Ag1 Ba1 O2 (P4/mmm), wavelength: 633, thickness: 10; DFT-PBEsol; least plasma energy over polarisations: 0.45 eV; ratio of the second-greatest to the greatest of the three principal plasma energies: 1; width of the clear window above the lowest plasmon: 0.00 eV; reflectance at 633 nm: 35 %; plasmonic quality −ε1/ε2 at 633 nm: 0.00; lightness L*: 53
Ho4 Mn3 Ru1 Si4 (Pm), wavelength: 555, thickness: 200; DFT-r2SCAN; least plasma energy over polarisations: 0.90 eV; ratio of the second-greatest to the greatest of the three principal plasma energies: 0.54; reflectance at 555 nm: 49 %; plasmonic quality −ε1/ε2 at 555 nm: 0.00; lightness L*: 75.3; redness a*: -1
Nb1 O4 Ti1 (Cmmm), wavelength: 633, thickness: 10; DFT-PBEsol; least plasma energy over polarisations: 3.03 eV; ratio of the second-greatest to the greatest of the three principal plasma energies: 0.79; width of the clear window above the lowest plasmon: 1.30 eV; reflectance at 633 nm: 7 %; plasmonic quality −ε1/ε2 at 633 nm: 0.00; lightness L*: 41
Bi3 S3 Se1 (P21/m); r2SCAN+rVV10; least plasma energy over polarisations: 0.76 eV; ratio of the second-greatest to the greatest of the three principal plasma energies: 0.73; share of sunlight that a flat surface absorbs: 50 %; transmittance of daylight through a film 10 nm thick: 19 %; plasmonic quality −ε1/ε2 at 633 nm: 0.00; reflectance at 633 nm: 44 %
Ba3 Nb4 O12 (Im-3m); DFT-r2SCAN; least plasma energy over polarisations: 3.59 eV; ratio of the second-greatest to the greatest of the three principal plasma energies: 1; share of sunlight that a flat surface absorbs: 55 %; transmittance of daylight through a film 10 nm thick: 98 %; plasmonic quality −ε1/ε2 at 633 nm: 0.00; reflectance at 633 nm: 0.00 %
Mo2S3 (P21/m), wavelength: 555, thickness: 200; DFT-PBEsol; least plasma energy over polarisations: 1.54 eV; ratio of the second-greatest to the greatest of the three principal plasma energies: 0.45; reflectance at 555 nm: 45 %; plasmonic quality −ε1/ε2 at 555 nm: 0.00; lightness L*: 73; redness a*: -3
As2 Ba2 Sc1 (Ibam), wavelength: 633, thickness: 10; DFT-PBEsol; least plasma energy over polarisations: 1.88 eV; ratio of the second-greatest to the greatest of the three principal plasma energies: 0.91; reflectance at 633 nm: 29 %; plasmonic quality −ε1/ε2 at 633 nm: 0.00; lightness L*: 63; redness a*: -2
Y2NiGe6 (Cmce), wavelength: 633, thickness: 10; DFT-r2SCAN; least plasma energy over polarisations: 1.54 eV; ratio of the second-greatest to the greatest of the three principal plasma energies: 0.94; reflectance at 633 nm: 56 %; plasmonic quality −ε1/ε2 at 633 nm: 0.00; lightness L*: 80; redness a*: -1
ScHf2N3 (P-3m1); r2SCAN+rVV10; least plasma energy over polarisations: 6.30 eV; ratio of the second-greatest to the greatest of the three principal plasma energies: 1; share of sunlight that a flat surface absorbs: 18 %; transmittance of daylight through a film 10 nm thick: 78 %; plasmonic quality −ε1/ε2 at 633 nm: 6.55; reflectance at 633 nm: 92 %
Hg2 Sr5 (C2/c); DFT-r2SCAN; least plasma energy over polarisations: 1.54 eV; ratio of the second-greatest to the greatest of the three principal plasma energies: 0.99; share of sunlight that a flat surface absorbs: 41 %; transmittance of daylight through a film 200 nm thick: 0.00 %; plasmonic quality −ε1/ε2 at 555 nm: 0.62; reflectance at 555 nm: 55 %
Co2 Ge2 Y1 (I4/mmm), wavelength: 633, thickness: 10; DFT-PBEsol; least plasma energy over polarisations: 3.17 eV; ratio of the second-greatest to the greatest of the three principal plasma energies: 0.66; width of the clear window above the lowest plasmon: 0.00 eV; reflectance at 633 nm: 44 %; plasmonic quality −ε1/ε2 at 633 nm: 0.00; lightness L*: 71
In3 Sc7 (Cmmm), wavelength: 633, thickness: 10; r2SCAN+rVV10; least plasma energy over polarisations: 1.00 eV; ratio of the second-greatest to the greatest of the three principal plasma energies: 0.59; reflectance at 633 nm: 58 %; plasmonic quality −ε1/ε2 at 633 nm: 0.41; lightness L*: 76; redness a*: 3
Ag3 Al4 (R-3m), wavelength: 1064, thickness: 10; DFT-r2SCAN; least plasma energy over polarisations: 5.95 eV; ratio of the second-greatest to the greatest of the three principal plasma energies: 1; reflectance at 1064 nm: 75 %; plasmonic quality −ε1/ε2 at 1064 nm: 0.84; lightness L*: 90; redness a*: 1
Sc5Ti3N8 (R-3m); DFT-r2SCAN; least plasma energy over polarisations: 5.11 eV; ratio of the second-greatest to the greatest of the three principal plasma energies: 1; share of sunlight that a flat surface absorbs: 50 %; transmittance of daylight through a film 10 nm thick: 73 %; plasmonic quality −ε1/ε2 at 633 nm: 0.00; reflectance at 633 nm: 8 %
Ca3 Li1 Te4 (Pm-3m), wavelength: 633, thickness: 10; r2SCAN+rVV10; least plasma energy over polarisations: 1.94 eV; ratio of the second-greatest to the greatest of the three principal plasma energies: 1; width of the clear window above the lowest plasmon: 0.00 eV; reflectance at 633 nm: 11 %; plasmonic quality −ε1/ε2 at 633 nm: 0.00; lightness L*: 45
Sr2 Te6 Y3 (C2/m); r2SCAN+rVV10; least plasma energy over polarisations: 2.22 eV; ratio of the second-greatest to the greatest of the three principal plasma energies: 0.99; share of sunlight that a flat surface absorbs: 74 %; transmittance of daylight through a film 10 nm thick: 79 %; plasmonic quality −ε1/ε2 at 633 nm: 0.00; reflectance at 633 nm: 20 %
La3 Li1 Se4 (Cmmm); r2SCAN+rVV10; least plasma energy over polarisations: 3.10 eV; ratio of the second-greatest to the greatest of the three principal plasma energies: 1; share of sunlight that a flat surface absorbs: 64 %; transmittance of daylight through a film 10 nm thick: 77 %; plasmonic quality −ε1/ε2 at 633 nm: 0.00; reflectance at 633 nm: 12 %
Y2AsO (R-3m); DFT-r2SCAN; least plasma energy over polarisations: 3.73 eV; ratio of the second-greatest to the greatest of the three principal plasma energies: 0.75; share of sunlight that a flat surface absorbs: 57 %; transmittance of daylight through a film 200 nm thick: 0.00 %; plasmonic quality −ε1/ε2 at 555 nm: 0.00; reflectance at 555 nm: 29 %
In4 K1 (I4/mmm), wavelength: 633, thickness: 10; r2SCAN+rVV10; least plasma energy over polarisations: 2.61 eV; ratio of the second-greatest to the greatest of the three principal plasma energies: 1; reflectance at 633 nm: 60 %; plasmonic quality −ε1/ε2 at 633 nm: 0.01; lightness L*: 83; redness a*: -3
Zr4Co2In5 (P2/m), wavelength: 555, thickness: 200; DFT-PBEsol; least plasma energy over polarisations: 2.09 eV; ratio of the second-greatest to the greatest of the three principal plasma energies: 0.69; reflectance at 555 nm: 55 %; plasmonic quality −ε1/ε2 at 555 nm: 0.00; lightness L*: 78.5; redness a*: -1
TaGa3 (I4/mmm), wavelength: 2880, thickness: 10; DFT-r2SCAN; least plasma energy over polarisations: 2.45 eV; ratio of the second-greatest to the greatest of the three principal plasma energies: 1; reflectance at 2880 nm: 46 %; plasmonic quality −ε1/ε2 at 2880 nm: 0.02; lightness L*: 77; redness a*: 2
delta-AuSn (P63/mmc), wavelength: 1550, thickness: 10; DFT-r2SCAN; least plasma energy over polarisations: 7.15 eV; ratio of the second-greatest to the greatest of the three principal plasma energies: 1; reflectance at 1550 nm: 82 %; plasmonic quality −ε1/ε2 at 1550 nm: 0.94; lightness L*: 92; redness a*: -2
Al1 Si3 Ti2 (Amm2), wavelength: 300, thickness: 10; DFT-PBEsol; least plasma energy over polarisations: 2.67 eV; ratio of the second-greatest to the greatest of the three principal plasma energies: 0.70; reflectance at 300 nm: 51 %; plasmonic quality −ε1/ε2 at 300 nm: 0.00; lightness L*: 77; redness a*: 0.00
Li2PdGe (F-43m), wavelength: 633, thickness: 10; DFT-r2SCAN; least plasma energy over polarisations: 7.45 eV; ratio of the second-greatest to the greatest of the three principal plasma energies: 1; reflectance at 633 nm: 91 %; plasmonic quality −ε1/ε2 at 633 nm: 5.65; lightness L*: 93; redness a*: -6
Ta6Nb5Rh (Immm), wavelength: 633, thickness: 10; DFT-PBEsol; least plasma energy over polarisations: 5.52 eV; ratio of the second-greatest to the greatest of the three principal plasma energies: 0.79; reflectance at 633 nm: 64 %; plasmonic quality −ε1/ε2 at 633 nm: 0.38; lightness L*: 82; redness a*: 2
Bi2 Ca1 Rh1 (P4/nmm), wavelength: 633, thickness: 10; DFT-PBEsol; least plasma energy over polarisations: 1.98 eV; ratio of the second-greatest to the greatest of the three principal plasma energies: 1; reflectance at 633 nm: 69 %; plasmonic quality −ε1/ε2 at 633 nm: 0.89; lightness L*: 83; redness a*: 2
Hf2CSe MAX phase, wavelength: 633, thickness: 10; r2SCAN+rVV10; least plasma energy over polarisations: 2.56 eV; ratio of the second-greatest to the greatest of the three principal plasma energies: 1; reflectance at 633 nm: 55 %; plasmonic quality −ε1/ε2 at 633 nm: 0.21; lightness L*: 74; redness a*: 3
La1 O6 Ta2 (C2/m); DFT-r2SCAN; least plasma energy over polarisations: 0.05 eV; ratio of the second-greatest to the greatest of the three principal plasma energies: 0.18; share of sunlight that a flat surface absorbs: 71 %; transmittance of daylight through a film 10 nm thick: 87 %; plasmonic quality −ε1/ε2 at 633 nm: 0.00; reflectance at 633 nm: 19 %
Ca3 Zn1 (Cmcm), wavelength: 555, thickness: 10; DFT-PBEsol; least plasma energy over polarisations: 3.05 eV; ratio of the second-greatest to the greatest of the three principal plasma energies: 0.91; reflectance at 555 nm: 70 %; plasmonic quality −ε1/ε2 at 555 nm: 1.58; lightness L*: 87; redness a*: -1
NbMoS4 (Pm); DFT-r2SCAN; least plasma energy over polarisations: 0.40 eV; ratio of the second-greatest to the greatest of the three principal plasma energies: 0.72; share of sunlight that a flat surface absorbs: 66 %; transmittance of daylight through a film 10 nm thick: 43 %; plasmonic quality −ε1/ε2 at 633 nm: 0.00; reflectance at 633 nm: 33 %
indium monotelluride (Fm-3m); DFT-r2SCAN; least plasma energy over polarisations: 6.59 eV; ratio of the second-greatest to the greatest of the three principal plasma energies: 1; share of sunlight that a flat surface absorbs: 39 %; transmittance of daylight through a film 10 nm thick: 25 %; plasmonic quality −ε1/ε2 at 532 nm: 0.00; reflectance at 532 nm: 52 %
Li4Pd3 (I4/mmm), wavelength: 2480, thickness: 10; DFT-r2SCAN; least plasma energy over polarisations: 5.45 eV; ratio of the second-greatest to the greatest of the three principal plasma energies: 1; reflectance at 2480 nm: 92 %; plasmonic quality −ε1/ε2 at 2480 nm: 2.17; lightness L*: 79; redness a*: 1